Task: estimate the HSE06 with spin-orbit coupling where it matters, at 300 K result for half-Heusler ScNiSb (space group F-43m) (carriers: electrons).
Answer: electron density-of-states effective mass (HSE06) 2.09 m_0

Q: What does HSE06 with spin-orbit coupling where it matters, at 300 K give for CaTaO2N (space group Pmc21)?
A: The electron density-of-states effective mass (HSE06) is 0.76 m_0.